r2SCAN+rVV10 run on scandium oxide (110) (bixbyite structure) with a zirconium (0001) overlayer finished: interfacial distance = 1.32 angstrom
r2SCAN+rVV10 run on Ni(111) on BeO(11−20) (wurtzite structure) finished: interfacial distance = 2.08 angstrom
r2SCAN+rVV10 run on tantalum pentoxide (111) (B-type pentoxide structure) with a chromium (110) overlayer finished: interfacial distance = 1.43 angstrom
r2SCAN+rVV10 run on Fe(110) on Nb2O5(110) (B-type pentoxide structure) finished: interfacial distance = 1.47 angstrom